First-principles data

- Ca4MgSe5 (R-3m), neutral O_i defect, 30-atom cell, from the pure elements: MACE-MPA-0 (machine-learned potential) E_f -1.47 eV
- In5AlAs6 (Pm), neutral Va_In defect (site 4 of 5), 24-atom cell, from the pure elements: PBEsol+D3(BJ) (remark: doubtful: it includes the strain energy of another functional's geometry) E_f 3.54 eV
- ScHfN (P3m1), neutral Va_Sc defect, 27-atom cell, from the pure elements: PBEsol E_f 3.57 eV
- Ti2VO6 (P42/mnm), neutral H interstitial, 36-atom cell, from the pure elements: GAM (remark: doubtful: it includes the strain energy of another functional's geometry) E_f 1.47 eV
- Y2Sc3InN6 (Pm), neutral Va_Y defect (site 1 of 2), 24-atom cell, from the pure elements: PBEsol (remark: doubtful) E_f 9.22 eV
- Pt5AlSn (P4/mmm), neutral Pt_Sn defect, 28-atom cell, from the pure elements: PET-OMat-S (machine-learned potential) E_f 1.50 eV
- LaNiGa (P6_3/mmc), neutral Va_Ga defect, 24-atom cell, from the pure elements: MACE-MPA-0 (machine-learned potential) E_f 1.61 eV
- Fe4Pt3Pd (P4/mmm), neutral Pd_Fe defect, 32-atom cell, from the pure elements: PBEsol E_f 0.16 eV